At the r2SCAN+U level, K2Ti2O5 (Fddd) shows a formation energy of -2.81 eV per atom. At the r2SCAN level, trigonal Mn2Ca3Tl4S7 (P3m1) shows a formation energy of -1.34 eV per atom. At the r2SCAN level, CsKO (Cmcm) shows a formation energy of -1.02 eV per atom. According to r2SCAN, tetragonal BeNi2V (P4/mmm) has a formation energy of -0.34 eV per atom. At the r2SCAN+rVV10 level, spinel copper cobalt sulfide shows a formation energy of -0.54 eV per atom. According to r2SCAN, cubic TlLiS (P213) has a formation energy of -0.89 eV per atom. According to r2SCAN+rVV10, hexagonal NiFeSi (P63/mmc) has a formation energy of -0.36 eV per atom. According to r2SCAN, Ba5PtGa5 (P-6m2) has a formation energy of -0.51 eV per atom. When Tl2O (R-3m) is measured, the formation enthalpy is -178.7 kJ/mol (298 K). According to r2SCAN+rVV10, trigonal Tl2O (thallium(I) oxide) (P-3m1) has a formation energy of -0.68 eV per atom. At the r2SCAN level, orthorhombic Zn3Cs2Se4 (Ibam) shows a formation energy of -1.11 eV per atom. At the r2SCAN+U+rVV10 level, orthorhombic VTlHBr2 (Pmn21) shows a formation energy of -0.66 eV per atom. At the r2SCAN+rVV10 level, monoclinic Hg2CuBr5 (Cm) shows a formation energy of -0.47 eV per atom. At the r2SCAN level, tetragonal EuCs2I4 (I4/mmm) shows a formation energy of -1.82 eV per atom. Measurements on P3N5 (phase not stated) find a formation enthalpy of -298 kJ/mol. According to PBE, alpha-triphosphorus pentanitride (C2/c) has a formation energy of -0.26 eV per atom. At the PBE level, double perovskite NbInCa2O6 shows a formation energy of -2.61 eV per atom. According to r2SCAN, Na8Li2O5 (R-3m) has a formation energy of -1.44 eV per atom. At the r2SCAN+U level, Li3NiFe5F18 (P321) shows a formation energy of -2.68 eV per atom. Measurements on MnO2 (phase not stated) find a formation enthalpy of -520 kJ/mol (298 K). At the r2SCAN+U level, MnO2 (P63/m) shows a formation energy of -1.80 eV per atom. According to r2SCAN0, orthorhombic LaCsCl4 (Cmc21) has a formation energy of -2.66 eV per atom. At the r2SCAN+rVV10 level, tetragonal Ag5TlSe3 (P4/mbm) shows a formation energy of -0.17 eV per atom. At the PBE level, cubic Al8Pt5Ni3 (Pm-3m) shows a formation energy of -0.83 eV per atom. According to r2SCAN, KSb2F7 (C2/m) has a formation energy of -2.60 eV per atom. At the r2SCAN level, TiVB4 (R-3m) shows a formation energy of -0.89 eV per atom. According to r2SCAN+U, triclinic WCrCa2O6 (P-1) has a formation energy of -2.77 eV per atom. According to r2SCAN, monoclinic Eu2Si2O7 (europium disilicate) (C2/m) has a formation energy of -3.15 eV per atom. At the r2SCAN level, tetragonal Mn2Mg3LiH12 (P-4m2) shows a formation energy of -0.18 eV per atom. At the PBE level, Heusler AlTiRu2 shows a formation energy of -0.74 eV per atom. According to r2SCAN+rVV10, trigonal AlScCO (P-3m1) has a formation energy of -1.92 eV per atom. At the r2SCAN+rVV10 level, orthorhombic CuNa2P (Cmcm) shows a formation energy of -0.45 eV per atom. According to r2SCAN, Heusler Ru2TaAl (Fm-3m) has a formation energy of -0.83 eV per atom. According to r2SCAN, tetragonal Mn2KSb2 (I4/mmm) has a formation energy of -0.42 eV per atom. In experiments on NaFeO2 (R-3m), the formation enthalpy is -698 kJ/mol (trigonal, 298 K). According to r2SCAN, O3-sodium ferrite has a formation energy of -1.74 eV per atom.